Simulation summary

the silicon atom jump along Si(0)–Si(III)–O at entry 17 (2.34 Å Si–Si bond, 129° Si–O–Si angle) of the -3.0%-strained model H interface between Si(110) and SiO2 was studied in HSE, where its formation energy relative to the atom in crystalline Si equals 4.04 eV, its energy change in the hop equals -0.350 eV and its migration barrier equals 2.14 eV.